{"formula": "amorphous SiO2 surface with 4.1 OH nm⁻²", "case": "etch step (*O)3SiF + HF(g) + HF(g) → (*O)2SiF2 + *OH + HF(g) (HF breaking the Si-O back bond, with a second HF as the proton's relay), initial bond lengths at one Si site: Si–F 1.59 Å, Si–O 1.60, 1.62, 1.63 Å, cell area 1.45 nm²", "xc": "RPBE//r2SCAN+rVV10", "remark": "not checked against measurements; a better way to the gas may need less; one patch of a glass that a learned potential made; one site of one small amorphous model; the reference surface relaxed to a lower form; the surface is metastable, as it has a lower form", "desorption energy (E_des) of the gas-phase product [eV]": 0.19}